DFT results

When monoclinic Ca2CeHfN4 (P2/m) is calculated with r²SCAN shifted to the HSE06 gap, the refractive index at 589 nm normal to the ab plane is 2.99, the refractive index at 589 nm for light polarized along b is 3.28 and the index of refraction for a-polarized light (589 nm) is 3.44. We ran r²SCAN+rVV10 shifted to the HSE06 gap on monoclinic K2LiUSe4 (P2/m) and found that its refractive index at 589 nm at 46° to the c axis is 2.36, its real part of the refractive index at 589 nm with the electric field 28° off the a axis is 2.69 and its refractive index at 589 nm for light polarized along b is 2.79. We ran r²SCAN+rVV10 shifted to the HSE06 gap on monoclinic AgIn5Te8 (C2) and found that its RI at 589 nm (close to the ab-plane normal) is 3.69, its refractive index at 589 nm for light polarized along b is 3.70 and its real part of the refractive index at 589 nm with the electric field 5° off the a axis is 3.77. When monoclinic RbLiPuCl5 (C2/c) is calculated with r²SCAN+rVV10 shifted to the HSE06 gap, the real part of the refractive index at 589 nm with the electric field 27° off the a axis is 1.63, the refractive index at 589 nm at 48° to the c axis is 1.63 and the refractive index at 589 nm for light polarized along b is 1.64. When monoclinic NH4Sm(C2O4)(SO4)·H2O (P21/c) is calculated with r²SCAN+rVV10 shifted to the HSE06 gap, the real part of the refractive index at 589 nm with the electric field 3° off the a axis is 1.65, the refractive index at 589 nm for light polarized along b is 1.65 and the RI at 589 nm (close to the ab-plane normal) is 1.68. When tetragonal Hf2Pt2InSb (I-42d) is calculated with r²SCAN shifted to the HSE06 gap, the ordinary index no at 589 nm (E ⊥ c) is 5.15 and the n (E ∥ c, λ = 589 nm) is 5.35. When monoclinic Pb3In2Cl8 (C2/m) is calculated with r²SCAN+rVV10 shifted to the HSE06 gap, the refractive index at 589 nm at 11° to the c axis is 2.13, the refractive index at 589 nm for light polarized along b is 2.13 and the real part of the refractive index at 589 nm with the electric field 11° off the a axis is 2.16. We ran r²SCAN+U shifted to the HSE06 gap on orthorhombic K2Fe(SO4)F3 (Pbcn) and found that its index of refraction for a-polarized light (589 nm) is 1.56, its refractive index at 589 nm for light polarized along b is 1.59 and its n (E ∥ c, λ = 589 nm) is 1.55. We ran r²SCAN shifted to the HSE06 gap on Ag3InF8 (P1) and found that its refractive index at 589 nm at 16° to the c axis is 0.47, its real part of the refractive index at 589 nm with the electric field 13° off the a axis is 0.76 and its refractive index at 589 nm nearly normal to the ac plane is 1.44. We ran r²SCAN+rVV10 shifted to the HSE06 gap on rhombohedral Cs3Y3NpSe8 (R-3m) and found that its ordinary index no at 589 nm (E ⊥ c) is 2.44 and its n (E ∥ c, λ = 589 nm) is 2.24. We ran r²SCAN+rVV10 shifted to the HSE06 gap on triclinic C26H32Cl4N4O2Pt (P-1) and found that its n(589 nm) at 47° from the b axis is 1.69, its real part of the refractive index at 589 nm with the electric field 49° off the a axis is 1.86 and its refractive index at 589 nm at 21° to the c axis is 1.94. We ran r²SCAN shifted to the HSE06 gap + spin-orbit coupling on orthorhombic LiAcTh2N4 (Cmcm) and found that its index of refraction for a-polarized light (589 nm) is 2.93, its refractive index at 589 nm for light polarized along b is 2.89 and its n (E ∥ c, λ = 589 nm) is 2.69. When Fe5O4F8 (Cmmm) is calculated with r²SCAN+U shifted to the HSE06 gap, the index of refraction for a-polarized light (589 nm) is 2.57, the refractive index at 589 nm for light polarized along b is 1.76 and the n (E ∥ c, λ = 589 nm) is 2.43. When SrMg2H6 (P4/mmm) is calculated with r²SCAN shifted to the HSE06 gap, the ordinary index no at 589 nm (E ⊥ c) is 1.88 and the n (E ∥ c, λ = 589 nm) is 1.84. When rhombohedral YInTe2 (R3m) is calculated with r²SCAN+rVV10 shifted to the HSE06 gap, the ordinary index no at 589 nm (E ⊥ c) is 3.96 and the n (E ∥ c, λ = 589 nm) is 4.99. When monoclinic C12H8Cl2FeN4 (P21/c) is calculated with r²SCAN+rVV10 shifted to the HSE06 gap, the real part of the refractive index at 589 nm with the electric field 10° off the a axis is 1.67, the RI at 589 nm (close to the ab-plane normal) is 2.02 and the refractive index at 589 nm for light polarized along b is 2.38. When PbBrF (P4/nmm) is calculated with r²SCAN shifted to the HSE06 gap, the ordinary index no at 589 nm (E ⊥ c) is 2.32 and the n (E ∥ c, λ = 589 nm) is 2.12. When trigonal Ac3Cu2AlO9 (P-3m1) is calculated with r²SCAN shifted to the HSE06 gap, the ordinary index no at 589 nm (E ⊥ c) is 3.78 and the n (E ∥ c, λ = 589 nm) is 3.44. We ran r²SCAN shifted to the HSE06 gap on monoclinic KYP2O6 (C2/c) and found that its refractive index at 589 nm at 28° to the c axis is 1.61, its refractive index at 589 nm for light polarized along b is 1.62 and its real part of the refractive index at 589 nm with the electric field 32° off the a axis is 1.62. We ran r²SCAN shifted to the HSE06 gap on rhombohedral NiMn3Cr8S16 (R3m) and found that its ordinary index no at 589 nm (E ⊥ c) is 2.99 and its n (E ∥ c, λ = 589 nm) is 3.45. When monoclinic C16H18O8Zn (C2) is calculated with r²SCAN+rVV10 shifted to the HSE06 gap, the RI at 589 nm (close to the ab-plane normal) is 1.68, the refractive index at 589 nm for light polarized along b is 1.74 and the real part of the refractive index at 589 nm with the electric field 3° off the a axis is 1.85. We ran r²SCAN shifted to the HSE06 gap on orthorhombic BiSc2SbO8 (Cmmm) and found that its index of refraction for a-polarized light (589 nm) is 2.23, its refractive index at 589 nm for light polarized along b is 2.07 and its n (E ∥ c, λ = 589 nm) is 2.20. When triclinic niobium oxide trifluoride (P-1) is calculated with r²SCAN+rVV10 shifted to the HSE06 gap, the real part of the refractive index at 589 nm with the electric field 22° off the a axis is 1.63, the refractive index at 589 nm at 33° to the c axis is 1.70 and the n(589 nm) at 47° from the b axis is 1.73. When WMoTe2Se2 (P3m1) is calculated with r²SCAN shifted to the HSE06 gap + spin-orbit coupling, the ordinary index no at 589 nm (E ⊥ c) is 4.72 and the n (E ∥ c, λ = 589 nm) is 3.70.